| compound | system | method | remark | interatomic potential at 1.1 Å [eV] | interatomic potential at 1.2 Å [eV] | interatomic potential at 1.3 Å [eV] | interatomic potential at 1.4 Å [eV] | interatomic potential at 1.5 Å [eV] | interatomic potential at 1.6 Å [eV] |
|---|---|---|---|---|---|---|---|---|---|
| isolated system of one neutral silicon atom and one neutral zinc atom | state: lowest found, energy reference: free atoms | scalar-relativistic Hartree-Fock | not checked against measurements | 41.32 | 28.16 | 19.44 | 13.46 | 9.247 | 6.246 |